Simulation summary

| compound | case | method | remark | result |
|---|---|---|---|---|
| outward diffusion of O at the Al-terminated γ-TiAl(110) surface | indices of the four-atom cell, 1.5 O atoms/nm², from its most stable site up to 2.15 Å deep to that on the surface | RPBE + harmonic transition-state theory on rescaled rev-vdW-DF2 geometries and vibrations | not checked against measurements | log₁₀[k(200 °C)/s⁻¹] 2.5; log₁₀[k(300 °C)/s⁻¹] 4.3; log₁₀[k(400 °C)/s⁻¹] 5.6 |
| α-cristobalite SiO2(101) with 4.9 single silanols per nm² | O atom (in C6H20HfN3O3Sn; bonded to Hf and Sn; accepting an H bond from O) of the adsorbed product of the step Sn-O-H* + Hf(NMe2)4 → Sn-O-Hf(NMe2)3* + HNMe2 (earlier: SnCl4 binds at O-H and loses Cl as HCl, then H2O replaces the grafted group's Cl with OH, releasing HCl (three times)), coverage 0.61 per nm² | HSE06 ΔSCF on r²SCAN+rVV10 geometries | its lab check passed, but had no case like this; the product may have lower forms | EB(O 1s) (adsorbate-free surface E_vac = 0, calibrated to one experimental line) 535.88 eV; O 1s chemical shift referenced to the substrate's own O 1s line -2.07 eV |
| reaction Sc(Me-amd)3* → Sc(CH3NC(CH3)NCH2)(Me-amd)2* + H* on Al/Sc-terminated Al3Sc(111) | Me-amd: N,N'-dimethylacetamidinate | harmonic transition-state theory on RPBE//rev-vdW-DF2 | the reactant is unbound in this method, so this means little | base-10 logarithm of the forward reaction rate constant in s⁻¹ at 200 °C 2.7; base-10 logarithm of the forward reaction rate constant in s⁻¹ at 300 °C 4.5; base-10 logarithm of the forward reaction rate constant in s⁻¹ at 400 °C 5.8 |
| diamond cubic Si | carbon–vacancy pair, charge -2, C1 but nearly Cs symmetry, local vibrational mode: the highest of 2 | PBEsol at r²SCAN's lattice | the ground state's spin is unsure | ω_harm (64-site cell, 1 k-point) 774 cm⁻¹ |
| substitutional Ta at the Al site 2.2 Å below the Al/Ir-terminated IrAl(110) surface | - | rev-vdW-DF2 | this method missed its lab check on pure metals | E_f(Ta_Al) with respect to solid Ta and Al 0.66 eV; seg. energy (ref. like site at depth 4.4 Å, negative favors this site) -0.64 eV |
| amorphous multicomponent oxide with In, Ga and Zn cations in a mole ratio of 1:1:4 | In atom (with a share of the trapped electrons; neighbours O at 2.10, 2.33 and 2.34 Å; nearest metal Zn at 3.21 Å; 2.38 Å from the defect) at interstitial H (charge -1; as a hydroxyl; nearest metals In at 2.4 Å, Zn at 2.5 Å, In at 2.6 Å, Zn at 2.6 Å and Ga at 3.5 Å) | LAK on r²SCAN geometries | such values missed their lab check, which had only other elements; a learned potential made the glass; it may ionize in a larger cell; metals trap two of the electrons, and in HSE06 such forms are almost never as stable as charge +1 | ¹¹⁵In quadrupolar coupling constant C_Q -312 MHz; quadrupole asymmetry parameter η 0.62 |
| gas-phase reaction Ti(nBu)Cl3 → TiCl3 + nBu | - | PBE0-D3(BJ) | - | bond dissociation enthalpy, ΔH_298 202.0 kJ/mol; molar reaction entropy Δ_rS_m at 298 K and 1 bar 187 J/(mol K) |
| amorphous Al2O3 surface with an OH density of 7.2 nm⁻² | tricarbonyl(2,3-dimethylbutadiene)ruthenium adsorbed, 1.11 nm² cell, gas at 10 Pa | transition-state theory on rev-vdW-DF2//r²SCAN+rVV10 | not checked against measurements; one patch of a glass that a learned potential made; the slab has a lower form | log10 of the equilibrium fractional coverage by the intact molecule at 250 °C, ignoring reactions -6.9 |